Simulation summary

substitutional Cu on a Mo site at the tetragonal MoSi2(110)/bcc Ta(110) coincidence interface, substituting on the most open Mo site, one solute atom per 1.06 nm², matched at 3:7 surface cells, rotated by 24.7°, Ta strained by 1.4% and -3.1% | r²SCAN (remark: not checked against measurements; an idealized interface, with no sites tried inside the Ta) | energy of the segregated solute minus that of the solute on a substitutional site in bulk MoSi2 -1.68 eV
carbon on Si sites in the tetragonal MoSi2(110) / Ta-terminated WC-type TaN(0001) coincidence interface, substituting on the most open Si site, one solute atom per 0.71 nm², matched at 4:9 surface cells, rotated by 0.1°, TaN strained by 2.8% and 2.5% | r²SCAN (remark: not checked against measurements; an idealized interface, with no sites tried inside the TaN; the solute relaxes over 1 Å off that site) | energy of the segregated solute minus that of the solute on a substitutional site in bulk MoSi2 -2.12 eV
Ti substituted for Si at the coincidence heterointerface between (110)-oriented tetragonal MoSi2 and (0001)-oriented β-Si3N4, one solute atom per 0.53 nm², matched at 3:1 surface cells, rotated by 29.9°, Si3N4 strained by 3.1% and 2.8% | r²SCAN (remark: not checked against measurements; an idealized interface, with no sites tried inside the Si3N4) | min E_seg vs. substitutional solute in bulk MoSi2 (E_seg < 0: segregation favored) -1.79 eV